Sr2NiPd4Sn3 (space group P-4m2); r2SCAN meta-GGA; C11 105 GPa; C12 54.6 GPa; C13 78.9 GPa; C33 112 GPa; C44 20.0 GPa; C66 14.1 GPa
monoclinic CaGeSe₂ (space group Pm, #6); r2SCAN+rVV10; C11 75.5 GPa; C12 38.8 GPa; C13 9.3 GPa; C22 94.4 GPa; C23 11.5 GPa; C33 105 GPa